Computed values

PBEsol ΔSCF on r2SCAN+rVV10 geometries run on hydroxylated monoclinic ZrO2(-111) surface (4.5 bridging OH/nm²), surface O atom (bonded to 3 Zr, and to Hf of the adsorbate; 1.2 Å below the adsorbate-free surface's top heavy atom) beside the adsorbed product of the step O-HfCl3* + H2O → O-HfCl2(OH)* + HCl (earlier: HfCl4 binds at O-H and loses Cl as HCl), adsorbate coverage of 0.75 per nm² (remark: its lab check passed, but had no case like this; the product may have lower forms) finished: core-level O 1s binding energy (from the vacuum level of the adsorbate-free surface, calibrated to one measured line) = 534.67 eV, core-level O 1s binding-energy shift (relative to the substrate's own line) = -0.16 eV